Simulation summary

compound; space group; functional; energy of formation [eV per atom]
Ge1 O8 Sn2 Zr1; No. 82; DFT-PBE; -2.00
ordered NbWS0.5Se3.5; No. 6; PBE+D3(BJ); -0.73
ordered W0.5Mo0.5Se2; No. 59; PET-OMAD-S+D3(BJ) (machine-learned potential); -0.64
O6 Sn1 Sr2 Ti1; No. 123; DFT-PBEsol; -2.79